## bare W(110) vs. amorphous Si3N4 (4.3 nm⁻² NH2, 4.3 nm⁻² NH), initial uptake of MoF6 after the inhibitor aniline (100 Pa; a layer with a one-molecule gap in each cell wherever it stays), under 10 Pa of precursor
transition-state theory on rev-vdW-DF2//r2SCAN+rVV10 (no better than guessing on published processes) results
remark: this method missed its lab check on sticking probabilities; first steps on ideal surfaces, not a film's selectivity; one patch of a glass that a learned potential made; the slab has a lower form; this approach missed its lab check on selectivity; uptake on W(110) is rough
base-10 logarithm of the uptake rate on W(110) relative to Si3N4 at 250 °C: 2.2
base-10 logarithm of the uptake rate on W(110) relative to Si3N4 at 400 °C: 2.9
base-10 logarithm of the uptake rate on W(110) relative to Si3N4 at 550 °C: 3.3

## hydroxylated α-Al2O3(0001) surface with 15.3 bridging OH groups per nm², band of the bend of OH bonded to two Al (the highest in wavenumber of 3 such; one mode per cell) at the reacting site after the step O-H* + Hf(OMe)4 → O-Hf(OMe)3* + MeOH, 1.4 nm² supercell
r2SCAN+rVV10 results
remark: not checked against measurements; the product may have lower forms
I_IR per cell (E ⊥ surface): 1.8 km/mol

## elemental ruthenium in P63/mmc, vacancy-mediated silver diffusion, replacing ruthenium, with a ruthenium-site vacancy as its partner
PBEsol on r2SCAN geometries results
remark: the same calculation in r2SCAN missed its lab check on differences between solutes
Q with thermal equilibrium vacancies: 5.01 eV
activation energy for diffusion with a frozen-in vacancy concentration: 1.97 eV

## B3 aluminium antimonide, Ru_Al
DFT-HSE06 results
remark: a charge may not be stable
300 K emission peak width (FWHM) for capture of a VBM hole by the -1 charge state: 0.23 eV